Computed values

Compound & Symmetry & Case & Method & Electronic density of states near the Fermi level (within about 0.2 eV) [states/eV per atom] & Spin polarisation of the electronic states near the Fermi level [%] & Maximum atom-resolved spin moment [μ_B] \\
\hline
MoRhCo2 & P3m1 & (11-20) surface, 5.3 Å film & SOGGA & 1.315 & -37.23 & 1.935 \\